{"formula": "C3H10CaCl2N2O4", "sg": "P-1, no. 2", "xc": "HSE06", "calculated band-gap energy [eV]": 6.68}
{"formula": "Sn2NaSbBr8", "sg": "P2/m, no. 10", "xc": "HSE06", "calculated band-gap energy [eV]": 2.04}
{"formula": "TiNb5Mo6", "sg": "Immm", "xc": "r²SCAN", "calculated band-gap energy [eV]": 0.00}
{"formula": "C16H14N2O2S", "sg": "P-1", "xc": "HSE06", "calculated band-gap energy [eV]": 3.61}